{"compound": "In₃Ga₅Se₅S₃", "space_group": "P3m1", "system": "(0001) plane strained biaxially by -0.75%", "method": "HSE06+D3(BJ)", "theoretical minimum direct energy gap [eV]": 1.796, "strain energy per atom [meV/atom]": 1.022, "average in-plane normal stress (+ tensile, − compressive) [GPa]": -0.909}
{"compound": "CuSi₂P₃", "space_group": "Imm2", "method": "HSE06", "theoretical minimum direct energy gap [eV]": 0.292}
{"compound": "HfZr3Zn2", "space_group": "P4mm", "system": "on the lattice of HfZr3Au2", "method": "HSE06", "theoretical band-gap energy [eV]": 0.00}
{"compound": "tantalum pentoxide", "space_group": "Pmmn", "system": "(001) plane strained biaxially by -2%", "method": "PET-OMat-S (machine-learned potential)", "strain energy per atom [meV/atom]": 16.84, "average in-plane normal stress (+ tensile, − compressive) [GPa]": -9.488}